| crystal | system | functional | normal stress (at 18% strain) [GPa] | normal stress (at 21% strain) [GPa] | normal stress (at 24% strain) [GPa] | normal stress (at 24.75% strain) [GPa] |
|---|---|---|---|---|---|---|
| substitutionally Al-doped Σ5 (210)[001] symmetric tilt GB in fcc Cu | one aluminum atom for every 0.14 nm² of grain boundary, elongated normal to it at 0 K with transverse dimensions constrained, 30-site bicrystal of least width 3.6 Å, boundaries separated by 12 Å, strain based on the clean bicrystal's length, positive values tensile | PBEsol | 19.2 | 19.8 | 20.1 | 20.1 |